bare RuAl(110) surface, surface Al atom (bonded to 6 Ru and 2 Al, and to F of the adsorbate; level with the adsorbate-free surface's top heavy atom; one of 2 alike) beside reacted NF3 (split into N (on Al and Ru) and 3 × F (on Al and Ru)), 1.00 nm⁻² coverage by PBEsol ΔSCF on r2SCAN+rVV10 geometries (remark: its lab check passed, but had no case like this; its calibration, in a metal, may not carry over; other products may be lower) => Al 2p3/2 XPS peak position on a Fermi-referenced binding-energy scale calibrated with one measured line 72.29 eV
oxygen vacancy near the a-Al₂O₃/a-InGa₃Zn₂O₈ interface, 5.2 Å into the amorphous Al2O3 from interface 1, total charge +1, reaction: H in the O vacancy → the vacancy + H on a nearby anion by HSE (remark: one path at one site in one model; not checked against measurements) => forward barrier height 2.43 eV, energy of the transition state relative to the final state 0.12 eV, reaction energy 2.31 eV
gas-phase ion-pair formation e⁻ + BBr3(NCMe) → BBr3⁻ + MeCN⁺ + e⁻, NCMe: acetonitrile by PBE0-D3(BJ)//ωB97X-D3(BJ) (remark: not checked against measurements) => thermochemical threshold E_th(0 K) 11.38 eV
monoclinic HfO₂, Br substituting for O (Br_O), 3-coordinate O site, mean O–Hf bond length 2.08 Å, spin-only moments 0 μB (charge +3) and 1 μB (charge +2) by DD-r2SCAN (remark: it has rearranged away from the named sites; a lower electronic state was found; one charge is never the lowest (negative U); such barriers missed their lab check, and real ones can be far lower) => non-radiative electron-capture barrier by Marcus theory, starting from charge state +3 0.61 eV
a-In–Ga–Zn–O with cation ratio In:Ga:Zn = 4:1:1, In atom (bonded to 5 O; 3.87 Å from the defect) (the higher in coupling of 2 such) at an O vacancy (charge 0; the missing O was bonded to 1 In and 2 Ga; nearest metals Ga at 1.4 Å, In at 1.9 Å, Ga at 2.0 Å, In at 3.5 Å and In at 3.6 Å) by LAK on r2SCAN geometries (remark: such values missed their lab check, which had only other elements; a learned potential made the glass; the sign means little, as η is near 1) => ¹¹⁵In C_Q 383 MHz
structurally amorphous Rh₈₀O₂₀, quenched from the melt by LDA on PBEsol geometries (remark: a learned potential made the glass) => electronic density of states at the Fermi energy 1.3 states/(eV atom)
substitutional nitrogen impurity (N_O) in low-density (4.75 g cm⁻³) amorphous InGaZnO₄, charge +1, as N bonded to an O, with O bonded to Ga at 1.98 Å, In at 2.31 Å, and N bonded to Ga at 1.96 Å, In at 2.14 Å, In at 2.16 Å by r²SCAN (remark: a learned potential made the glass; the holes would rather be in the valence band) => oxygen–nitrogen bond length 1.564 Å, highest harmonic wavenumber of the defect with the host atoms frozen 733 1/cm, Bader charge q_Bader of that O -0.88 e, Bader charge q_Bader of that N -0.92 e
O dangling bond (backed by two Hf) near the interface of amorphous HfO₂ on monolayer WSe₂, 1.6 Å into the amorphous HfO2 from interface 1, Fermi level at the VBM of monolayer WSe2, against H2 molecules by r2SCAN+rVV10 (remark: one site in one model; not checked against measurements) => formation energy of the defect in charge state -1 relative to the same site passivated by hydrogen 1.63 eV
Si dangling bond with two Si and one O back bonds near the Si(001)/Al₂O₃ interface, 0.6 Å into the Si from interface 2, the lower (001) face of Si against Al2O3, total charge +1, reaction: Si-H + H in a bond of the channel → bare Si + H2 by HSE (remark: one path at one site in one model; this method missed its lab check) => energy of the initial state with respect to a lone neutral dangling bond, a free H₂ molecule and a hole at the Si VBM -0.38 eV, E_TS − [E(DB⁰) + E(H₂, gas) + E(h⁺ at Si VBM)] 0.62 eV, relative energy of the final state (zero = isolated neutral dangling bond + H₂ gas + hole at E_V of Si) -0.24 eV
SiO₂ in non-crystalline form, reaction Si-O + NH3 → Si-NH2 + H-O of one molecule with one Si-O bond, post-reaction structure for one scissile bond (1.63 Å, chosen for a low TS), attacked Si center bound to 4 O, leaving-group O to 2 Si at 143° to the scissile bond by r2SCAN+rVV10 (remark: a learned potential made the glass) => Bader charge on the attacked Si atom 3.23 e, Bader effective charge of the departing O atom -1.48 e, net atomic charge of the molecule's N from Bader analysis -1.65 e, AIM charge on the hydrogen atom being transferred 0.64 e
gas-phase reaction YBr3 + NH3 → YBr2(NH2) + HBr by CCSD(T)//PBE0-D3(BJ) (remark: not checked against measurements) => ΔrH(298 K) 110.5 kJ/mol
second transition state of the Si-N bond-breaking wet-etch reaction between aqueous H₃PO₄ and Si(NH₂)₂F-NHSiH₃ (SiN_x cluster model), 6 further explicit waters, etchant at 1 mol/L, associative path; at this point: H transfer by ωB97M-V/SMD//B3LYP-D4 => Wiberg index of the scissile Si–N bond to the leaving group 0.81, intrinsic atomic orbital partial charge on the central silicon atom 1.81 e, IAO-derived partial atomic charge on the N being displaced -1.17 e
bare Ru(0001) slab, C atom (in C14H16Ru; bonded to H, 2 C and Ru, and to Ru of the surface) of reacted Ru(EtCp)2 (split into C14H16Ru (on Ru) and 2 × H (on Ru)), 0.99 nm⁻² coverage by PBEsol ΔSCF on r2SCAN+rVV10 geometries (remark: not checked against measurements; other products may be lower) => C 1s XPS chemical shift vs. C bonded to H, 2 C and Ru in the free Ru(EtCp)2 molecule (non-hydrogen neighbours at 1.43, 1.43 and 2.18 Å), after addition of the work function of the adsorbate-free surface -0.14 eV
LiIr₃ (space group Imm2), relaxed using the r2SCAN functional, a the shortest axis and b the longest by LAK + Boltzmann transport with a constant relaxation time (remark: the same calculation in r2SCAN missed its lab check on Hall coefficients for a constant mean free path) => ordinary R_H at 295 K (H ∥ a, low-field limit, negative if electron-like) 2.00 ×10⁻¹⁰ m³/C, 295 K ordinary Hall coeff. (low field, B along b, − for electrons, + for holes) 0.479 ×10⁻¹⁰ m³/C, weak-field ordinary Hall constant at 295 K for a c-axis field (positive if hole-like) 2.14 ×10⁻¹⁰ m³/C, ordinary Hall coefficient R_0 in the weak-field limit at 295 K, averaged over directions (negative for electron-like carriers) 1.54 ×10⁻¹⁰ m³/C
amorphous In-Ga-Zn oxide (In:Ga:Zn = 4:2:3), Ga atom (bonded to 5 O; 3.68 Å from the defect) at an O vacancy (charge 0; the missing O was bonded to 2 In and 2 Zn; nearest metals In at 1.7 Å, In at 2.2 Å, Zn at 2.2 Å, Zn at 2.6 Å and In at 3.4 Å) by LAK on r2SCAN geometries (remark: such values missed their lab check; a learned potential made the glass) => NQCC C_Q for Ga-71 16.2 MHz
bare Pt(111), HfCl4 adsorbed on a full inhibitor layer of acetylacetone (enol) (bound by Hacac → C5H7O2* + ½ H2; 2.4 per nm²), less one molecule per cell,, 1.67 nm² cell by r2SCAN+rVV10 => closest Cl···Pt contact, Cl of the molecule to Pt of the surface 2.43 Å, closest Hf···Pt contact, Hf of the molecule to Pt of the surface 2.61 Å, h(Hf) of the precursor above the uppermost heavy atom of the unperturbed layer -1.0 Å, q_Bader of the adsorbed molecule -0.02 e